DFT results

We ran HSE06 on As on Ga's site with added H near the interface of Al2O3 on cation-terminated In0.5Ga0.5As(001) (0.6 Å beneath interface 1 in In₀.₅Ga₀.₅As, upper cation-terminated (001) In₀.₅Ga₀.₅As–Al₂O₃ interface) (remark: one site in one model; shallow levels aren't counted; the passivant doesn't stay bonded at the defect; includes a wider rearrangement of the stack) and found that its charge state with the lowest formation energy at every Fermi level in the In₀.₅Ga₀.₅As gap is 1 e.